Crystal	Space group	System	Functional	E_f [eV]
MgNiGeO4	Pnma	neutral O vacancy, O-rich	r²SCAN+U	4.12
Er4CuS3	Pm-3m	neutral Cu vacancy, Cu-rich	DFT-r2SCAN	0.53
Ti3N2	C2/m	Va_N^{×}, in the nitrogen-rich limit	DFT-r2SCAN	4.07
Zr3Ba4O10	I4/mmm	Va_O^{×}, in the oxygen-rich limit	DFT-r2SCAN	6.66
AlBa3Sb3	Cmce	Va_Al^{×}, in the aluminum-rich limit	r²SCAN+rVV10	2.36
CdBe4Te5	I-4	neutral Te vacancy, Te-rich	r²SCAN+rVV10	3.41
Au2InBi	Pm	neutral Bi vacancy, Bi-rich	DFT-r2SCAN	0.72
Ta5Si3N	P63/mcm	Va_N^{×}, in the nitrogen-rich limit	DFT-r2SCAN	1.71
NaSrAu2In2	Pmn21	neutral Sr vacancy, Sr-rich	DFT-r2SCAN	2.59
AgHg2BSe4	I-4	neutral Hg vacancy, Hg-rich	r²SCAN+rVV10	0.92
AgPd2Mg	I4/mmm	Va_Pd^{×}, in the palladium-rich limit	DFT-PBEsol	1.31
CuAlSeS	Cc	neutral Cu vacancy, Cu-rich	DFT-r2SCAN	0.44
CuNd2KS4	Cmcm	Va_S^{×}, in the sulfur-rich limit	r²SCAN+rVV10	4.09
BeMgSe2	I-42d	Va_Mg^{×}, in the magnesium-rich limit	r²SCAN+rVV10	5.18
HgMgS2	I-42d	Va_S^{×}, in the sulfur-rich limit	DFT-HSE06	2.44
HoGeSi	Cmcm	Va_Si^{×}, in the silicon-rich limit	DFT-r2SCAN	1.45
TlCu3Se2	C2/m	neutral Cu vacancy, Cu-rich	DFT-r2SCAN	-0.23
Cu2GeTeS2	Cc	neutral Cu vacancy, Cu-rich	DFT-r2SCAN	0.14
Hf3SrN4	R-3m	Va_N^{×}, in the nitrogen-rich limit	DFT-r2SCAN	3.69
MgAg2GeO4	Pc	Va_Ge^{×}, in the germanium-rich limit	DFT-r2SCAN	8.43
BiSbTe3	P2/m	Va_Te^{×}, in the tellurium-rich limit	r²SCAN+rVV10	1.65
Ga2SeS	R3m	neutral Ga vacancy, Ga-rich	r²SCAN+rVV10	2.75
LiTa2N3	P63/mcm	neutral N vacancy, N-rich	DFT-r2SCAN	2.98
AgCu2Ca2	Cmmm	Va_Cu^{×}, in the copper-rich limit	DFT-r2SCAN	0.41